1. thermal ALD of CoSi2 on Si-terminated CoSi2(111) from CoCp(CO)2, then Si2H6, doses: 10 Pa for 2 s then 100 Pa for 10 s, with 5 s purges: a mean-field microkinetic model on RPBE//rev-vdW-DF2 (worse than guessing on published processes) (remark: this model missed its lab check; growth from the precursor alone may be false; the model has no sink for the precursor's carbon, so any that stays limits growth; no growth of CoSi2; that may be false, as this functional puts deposition too far uphill) net Co growth per cycle (100 °C) 0.00 atoms/nm², net Si growth per cycle (100 °C) 0.00 atoms/nm², net Co growth per cycle (200 °C) 0.00 atoms/nm², net Si growth per cycle (200 °C) 0.00 atoms/nm², net Co growth per cycle (300 °C) 0.00 atoms/nm², net Si growth per cycle (300 °C) 0.00 atoms/nm²
2. CoH(PF3)4/Si3H8 thermal ALD of CoSi (CoH(PF3)4 dosed first) on Co/Si-terminated CoSi(100), doses: 10 Pa for 2 s then 100 Pa for 10 s, with 5 s purges: a mean-field microkinetic model on r2SCAN+rVV10//rev-vdW-DF2 (worse than guessing on published processes) (remark: this model missed its lab check; growth from the precursor alone may be false; the slab's lower magnetic state isn't used; no growth of CoSi, with solid SiP favoured; that may be false, as this functional puts deposition too far uphill) net Co growth per cycle (100 °C) 0.00 atoms/nm², net Si growth per cycle (100 °C) 0.00 atoms/nm², net Co growth per cycle (200 °C) 0.00 atoms/nm², net Si growth per cycle (200 °C) 0.00 atoms/nm², net Co growth per cycle (300 °C) 0.00 atoms/nm², net Si growth per cycle (300 °C) 0.00 atoms/nm²